Computed values

V_O with H and F added, near the amorphous HfO2/amorphous InGa3Zn2O8 interface, at a depth of 0.2 Å in amorphous HfO2 from interface 1
functional: HISS
remark: one site in one model; shallow levels aren't counted
q for E_VBM ≤ E_F ≤ E_CBM in a-InGa3Zn2O8: 2 e

an O vacancy with added H near the interface of amorphous Al2O3 on amorphous InGa3Zn2O8, 1.1 Å into the amorphous InGa3Zn2O8 from interface 1
functional: HISS
remark: one site in one model; shallow levels aren't counted; the passivant doesn't stay bonded at the defect; includes a wider rearrangement of the stack
q for E_VBM ≤ E_F ≤ E_CBM in a-InGa3Zn2O8: 3 e